{"compound": "monoclinic Cd8Be8O15S", "space_group": "C2", "method": "r2SCANh", "computed electronic band gap E_g with SOC included [eV]": 2.31, "density [g/cc]": 6.03, "signed distance to the hull of all other phases (positive above) [meV per atom]": 180}
{"compound": "dolomite-type MgSn(BO3)2", "method": "DD-r2SCANH with spin-orbit coupling", "computed E_gap [eV]": 7.7}
{"compound": "hexagonal Hf5Ge3(0001) slab", "space_group": "P63/mcm", "method": "DFT (r2SCAN)", "remark": "on the Hf side of (0001), with the saddle 0.95 eV below the gas", "activation barrier E_a for dissociative adsorption of H2O(g) calculated with the r2SCAN functional [eV]": 0.00}
{"compound": "CuInSn3S8", "space_group": "R3m", "method": "r2SCAN+rVV10", "net spin moment [μB per atom]": 0.0}